Calculated properties

r²SCAN predicts that Zr3GeO8 (space group I-42m, no. 121) has an electronic permittivity by r2SCAN of 4.79. r2SCAN+rVV10 predicts that NaGaI3Br (space group P212121, no. 19) has a volume of 36 Å³ per atom. r²SCAN predicts that AgCuSb2S4 (space group Pmn21, no. 31) has an electronic permittivity of 11.10. r²SCAN gives AlB2-type ScB2 a root-mean-square Fermi velocity of 6.49 10⁵ m/s and a ratio of the middle to the lowest plasma frequency of 1.1. HSE predicts that BaPtH4 (space group P21/c, no. 14) has a calculated least direct gap of 3.74 eV. r2SCAN+rVV10 gives Sr2SnSe4 (space group Ama2, no. 40) (temperature: 300) a lattice thermal conductivity in its best direction at 300 K by the Boltzmann equation in r2SCAN of 0.56 W/(m K), a lattice thermal conductivity in its worst direction at 300 K by the Boltzmann equation in r2SCAN of 0.50 W/(m K), a ratio of the best direction's lattice thermal conductivity to the worst's at 300 K by the Boltzmann equation in r2SCAN of 1.12, a mean lattice thermal conductivity with one isotope of each element at 300 K by the Boltzmann equation in r2SCAN of 0.54 W/(m K), a mean width of the phonons, as a share of their frequency, in r2SCAN with dispersion forces at 300 K of 4.3 % and a share of the lattice thermal conductivity that is tunnelling between modes in r2SCAN with dispersion forces at 300 K of 30 %. r2SCAN+rVV10 gives RbAgTe (space group P63/mmc, no. 194) a density-of-states mass of the electrons of 0.14 mₑ, an electron mass in the lightest direction of 0.09 mₑ, an electron mass in the heaviest direction of 0.43 mₑ, an electrons' distance to the next band at their edge of 0.61 eV, a density-of-states mass of the holes of 0.92 mₑ and a hole mass in the lightest direction of 0.25 mₑ. r²SCAN predicts that Ba4Ir4B3 (space group Cm, no. 8) has a volume of 22 Å³ per atom. r2SCAN+D4 predicts that AlCl3O3 (space group P63/m) has a field gradient Vzz at Cl of 63.74 10²¹ V/m², an asymmetry η of the gradient at Cl of 0.01, a quadrupole resonance frequency of ³⁵Cl of 62.96 MHz and a quadrupole coupling of ³⁵Cl of 125.92 MHz. Boltzmann equation in PET-MAD (on a structure that the potential relaxed and DFT didn't) predicts that BaGeTeO6 (space group P312, no. 149) (temperature: 300) has a free path beyond which half of the heat is carried at 300 K by the Boltzmann equation in a learned potential of 22.1 nm. Boltzmann transport at a constant relaxation time (r2SCAN's bands fitted to HSE06's, with spin-orbit coupling) gives Ag3NbS4 (space group P-43m, no. 215) (temperature: 300, bands: hse06, doping: 19) a Seebeck coefficient with 10¹⁹ holes per cm³ at 300 K from the bands alone of 368 μV/K, a conductivity mass with 10¹⁹ holes per cm³ at 300 K of 0.98 mₑ, a complexity factor with 10¹⁹ holes per cm³ at 300 K of 2.4, a peak power factor with holes at 300 K for 10 fs of 17.6 μW/(cm K²), a peak power factor with holes at 300 K for 10 fs along the best axis of 17.6 μW/(cm K²) and a ratio of the best axis's peak power factor with holes at 300 K to the worst axis's at that doping of 1.0. GGA-PBEsol gives CuZr3Te6 (space group C2/m, no. 12) a density of 6.62 g/cm³ and a states at Fermi level of 0.44 per eV per atom. self-consistent phonons (a learned potential corrected by r2SCAN+rVV10, on DFT's structure as the potential relaxed it when warm) gives AgPb3SbTe5 (space group R3m, no. 160) (temperature: 600) a lowest static frequency in the superlattice at 600 K by SCPH in a potential corrected to r2SCAN of 10 cm⁻¹, a static frequency of the softest mode that doubles the cell at 600 K by SCPH in a potential corrected to r2SCAN of 10 cm⁻¹, a static frequency of the lowest optical mode at Γ at 600 K by SCPH in a potential corrected to r2SCAN of 26 cm⁻¹, a static frequency of the lowest optical mode at Γ, if it's polar, at 600 K by SCPH in a potential corrected to r2SCAN of 26 cm⁻¹, an anharmonicity σ at 600 K by SCPH in a potential corrected to r2SCAN+rVV10 of 0.50 and a volume at 600 K by SCPH in a potential corrected to r2SCAN of 32.79 Å³ per atom. r²SCAN predicts that ZnTiN2 (space group I-42d, no. 122) has a density of 4.91 g/cm³, an energy above competing phases of 11 meV/atom and a cohesive energy of 4.99 eV/atom. r²SCAN predicts that Ba2HgSbO6 (space group R-3) has a least plasma energy over polarisations of 2.58 eV, a share of sunlight that a flat surface absorbs of 68 % and a transmittance of daylight through a film 200 nm thick of 27 %. r2SCAN+rVV10 gives Ba2As3P4Br (space group P21/m) (temperature: 300) a share of the heat-carrying phonons' scattering that is by four-phonon collisions at 300 K by the Boltzmann equation in r2SCAN of 19 % and a free path beyond which half of the heat is carried at 300 K by the Boltzmann equation in r2SCAN of 9.2 nm.